DFT results

When AlLiO6Sn2 (space group R3) (+2.4% biaxial (0001) strain at constant perpendicular cell length) is calculated with DFT (PBEsol) (remark: doubtful), the hole effective mass mh* harmonically averaged over directions is 2.063 m_e.
When ordered Hf0.5Zr0.5O2 (space group P-4m2) (+3% uniaxial deformation along [001]) is calculated with r2SCAN meta-GGA, the hole effective mass mh* harmonically averaged over directions is 1.349 m_e.
We ran rev-vdW-DF2 on ordered GeS0.25Se0.5Te0.25 (space group Pm) (+1.5% uniaxial deformation along [010]) and found that its hole effective mass mh* harmonically averaged over directions is 0.301 m_e, its strain energy is 0.822 meV per atom and its uniaxial tensile stress (negative in compression) is 0.724 GPa.
We ran GLLB-SC on CuPt-type In0.5Ga0.5P (+0.5% uniaxial deformation along [0001]) and found that its hole effective mass mh* harmonically averaged over directions is 0.218 m_e.
We ran r2SCAN meta-GGA on MoO8TaV (space group Cm) (-4.5% biaxial (100) strain at constant perpendicular cell length) and found that its hole effective mass mh* harmonically averaged over directions is 1.971 m_e, its strain energy is 69.59 meV per atom and its average in-plane stress (tensile positive) is -20.51 GPa.
We ran r2SCAN meta-GGA on HfO9Pb3Ti2 (space group Cmmm) (remark: doubtful) and found that its hole effective mass mh* harmonically averaged over directions is 0.484 m_e.
When PbSi9 (space group I-4) (applied [110]–[001] shear of +3.6%) is calculated with GLLB-SC, the hole effective mass mh* harmonically averaged over directions is 0.239 m_e.
We ran DFT (PBE) on CdS (cadmium(II) sulfide) (space group P63mc) ((10-10) biaxial strain, ε = +1%) and found that its hole effective mass mh* harmonically averaged over directions is 0.318 m_e, its strain energy is 1.020 meV per atom and its average in-plane stress (tensile positive) is 0.775 GPa. Experiment gives unstrained CdS (wurtzite, P63mc) a hole mass of 0.8 m_e.
When Ga2S2Te (space group I41md) is calculated with DFT-LDA, the hole effective mass mh* harmonically averaged over directions is 1.533 m_e.
We ran GLLB-SC on ordered ZnS0.75Se0.25 (space group Pm) and found that its hole effective mass mh* harmonically averaged over directions is 0.439 m_e.
When ordered GaSe0.75S0.25 (space group P3m1) (-1% uniaxial deformation along [1-100]) is calculated with PBE+D3(BJ), the hole effective mass mh* harmonically averaged over directions is 0.261 m_e, the strain energy is 0.758 meV per atom and the uniaxial tensile stress (negative in compression) is -0.901 GPa.
We ran DFT (PBE) on rutile (titania) and found that its hole effective mass mh* harmonically averaged over directions is 3.005 m_e. In experiments on TiO2 (anatase, I41/amd), the hole mass is 0.8 m_e.
When Zn4Se2STe (space group Pm) (+1.5% biaxial strain in the (010) plane, other dimensions held) is calculated with DFT (PBEsol), the hole effective mass mh* harmonically averaged over directions is 0.219 m_e, the strain energy is 3.935 meV per atom and the average in-plane stress (tensile positive) is 2.115 GPa.
When a sheet of In3GaS4 (-0.5% biaxial strain in its plane) is calculated with DFT (PBE), the hole effective mass mh* harmonically averaged over directions is 3.286 m_e.
When Al2BGa2P5 (space group R3m) (-3% uniaxial deformation along [11-20]) is calculated with DFT (PBE), the hole effective mass mh* harmonically averaged over directions is 0.290 m_e, the strain energy is 7.396 meV per atom and the uniaxial tensile stress (negative in compression) is -4.185 GPa.
When ordered PbZr0.5Ti0.5O3 (space group P4/mmm) is calculated with DFT-LDA, the hole effective mass mh* harmonically averaged over directions is 0.418 m_e.
When chalcopyrite MgSnAs2 (space group I-42d) is calculated with PW91, the hole effective mass mh* harmonically averaged over directions is 0.100 m_e.
When half-Heusler FeSbTa (space group F-43m) is calculated with DFT (PBEsol), the hole effective mass mh* harmonically averaged over directions is 0.927 m_e, the isotropic shear modulus μ (Hill approximation) is 95.72 GPa, the Young's modulus E in the Hill approximation is 246.4 GPa, the elastic constant C11 is 356.9 GPa and the elastic constant C12 is 111.1 GPa.
When ordered ScTa0.5Nb0.5O4 (space group P2) is calculated with DFT-LDA (remark: doubtful), the hole effective mass mh* harmonically averaged over directions is 2.474 m_e.
When ordered Mg0.375Cd0.5Hg0.125S (space group Pm) is calculated with revPBE, the hole effective mass mh* harmonically averaged over directions is 0.501 m_e.
We ran r2SCAN meta-GGA on ordered In0.5Ga0.5As (space group Pmn21) (with the lattice vectors of InGaP2) and found that its hole effective mass mh* harmonically averaged over directions is 0.144 m_e.
When ordered Sn0.25Ge0.25Si0.5O2 (space group P1) ((001) biaxial strain, ε = +0.5%) is calculated with DFT (PBE) (remark: doubtful), the hole effective mass mh* harmonically averaged over directions is 3.073 m_e.
We ran DFT (PBEsol) on ordered Sn0.5Ge0.5S2 (space group I-4) and found that its hole effective mass mh* harmonically averaged over directions is 0.549 m_e.
When a 2D slab of GeSSe (with the lattice vectors of SnSSe) is calculated with DFT-LDA (remark: doubtful: the gap is so narrow that the bands may be inverted), the hole effective mass mh* harmonically averaged over directions is 0.426 m_e.